First-principles data

Within r²SCAN, Mn at infinite dilution in B2 HfRh (remark: it replaces Hf) is found to have a dissolution energy at saturation of 0.10 eV, a volume change ΔV of -4.6 Å³ per solute atom and a μ_solute of 4.2 Bohr magnetons.
A dilute Ti solute on Hf's site in rock-salt HfN (Fm-3m) was studied in r²SCAN, where its dissolution energy at saturation equals 0.08 eV and its volume change ΔV equals -3.2 Å³ per solute atom.
Within r²SCAN, a dilute Y solute in Sc3Mg2In (P-3m1) (remark: it replaces Sc) is found to have a dissolution energy at saturation of 0.23 eV and a volume change ΔV of 8.7 Å³ per solute atom.
A dilute Al solute in Cr3C (Pnma) was studied in r²SCAN (remark: it replaces Cr), where its dissolution energy at saturation equals 0.51 eV and its volume change ΔV equals 1.4 Å³ per solute atom.